Q: What does LC-ωPBE-D3(BJ)/SMD//B3LYP-D4 give for the hydrolysis of the Si–C bond in Si(CH2SiH3)2F-CH2SiH3 (a cluster model of SiC or SiCO) by water in aqueous solution (3 further explicit waters, in pure water, associative path) (remark: this method missed its lab check; in ωB97M-V/SMD it lies below a neighboring minimum, so is no barrier from that side)?
A: The Gibbs energy ΔG of transition state 2 (transfer of hydrogen) relative to the infinitely separated reactants at 25 °C is 109.9 kJ/mol.

Task: estimate the r2SCAN result for an O atom (bonded to 2 In and 1 Zn at 1.87 to 2.10 Å) in amorphous InGaZnO4 generated with a cooling rate of 270 K/ps (defect-free, quenched sample 4) (remark: such values missed their lab check; a learned potential made the glass).
Answer: C_Q(¹⁷O) 3.57 MHz and quadrupolar asymmetry parameter η_Q 0.20

Q: What does rev-vdW-DF2 give for interstitial B in the subsurface of Si-terminated CoSi2(111) (2.0 B atoms/nm², most stable site up to 2.58 Å deep) (remark: metastable, as a structure with a displaced host atom lies over 1 eV lower)?
A: The lowest of the three vibrational frequencies of B (host atoms fixed) is 380 1/cm, the B vib. freq. (fixed host, 2nd highest of 3 modes) is 518 1/cm and the ν_max(B) (highest of 3 modes, fixed host) is 654 1/cm.

Task: estimate the rev-vdW-DF2 result for SiO(ads) → O(ads) + Si(ads) on δ-Ni2Si(100) (Ni-terminated, cell axes b < a < c) (remark: not checked against measurements; the surface itself rearranges).
Answer: reaction energy with each species adsorbed separately 0.23 eV